Gd3OSc (space group Pm-3m) | r2SCAN | formation enthalpy -1.17 eV atom⁻¹
IrRh8Ru2V (space group P4/mmm) | r2SCAN | formation enthalpy -0.16 eV atom⁻¹
O3SbV (space group Pnma) | r²SCAN+U | formation enthalpy -1.84 eV atom⁻¹
HfS4Sn2 (space group Pbam) | r²SCAN+rVV10 | formation enthalpy -1.05 eV atom⁻¹
AgBeCdInPo4 (space group I-4) | r2SCAN | formation enthalpy -0.20 eV atom⁻¹
Mg2Ni (space group Cmcm) | r2SCAN | formation enthalpy -0.02 eV atom⁻¹; vs lab value: Mg2Ni (P6222): formation enthalpy = -51.9 kJ/mol
In4Sn2Bi (space group I4/mmm) | PBEsol | formation enthalpy 0.02 eV atom⁻¹
BiCrMoO6 (space group Pna21) | r²SCAN+U | formation enthalpy -1.93 eV atom⁻¹
LiAg11Au4 (space group I4/mmm) | r2SCAN | formation enthalpy -0.10 eV atom⁻¹
GeIn2Se (space group I-42d) | r²SCAN+rVV10 | formation enthalpy -0.31 eV atom⁻¹
CsMo2O6 (space group R3m) | r²SCAN+rVV10 | formation enthalpy -2.23 eV atom⁻¹
Re4Al7Ge (space group P3212) | r2SCAN | formation enthalpy -0.31 eV atom⁻¹
MoO4Ra (space group P2_1/c) | r²SCAN+U | formation enthalpy -2.55 eV atom⁻¹
InZn3 (space group P6_3/mmc) | r²SCAN+rVV10 | formation enthalpy 0.12 eV atom⁻¹
AuBaScTe3 (space group Cmcm) | r2SCAN | formation enthalpy -1.31 eV atom⁻¹
B5CMg3 (space group P-62m) | r2SCAN | formation enthalpy -0.19 eV atom⁻¹